| crystal | system | functional | remark | C_Q (e²qQ/h) of ⁶⁷Zn [MHz] |
|---|---|---|---|---|
| amorphous InGaZnO4 | Zn atom (bonded to 5 O and 1 H; to 6 O without the defect; 2.02 Å from the defect) at an O vacancy holding one H (charge -1; as H on metal; the missing O was bonded to 1 In, 2 Ga and 1 Zn; nearest metals Ga at 2.0 Å, Zn at 2.0 Å, Ga at 2.2 Å, In at 2.4 Å and Zn at 3.3 Å) | HSE06 on r2SCAN geometries | such values missed their lab check; a learned potential made the glass; it may ionize in a larger cell; metals trap two of the electrons, and in HSE06 such forms are almost never as stable as charge +1 | -11.4 |